W2MoSiGe5 (space group C2) / PW91 / ΔH_mix relative to W2MoSi6 (C222) and W2MoGe6 (C222): 18.74 meV atom⁻¹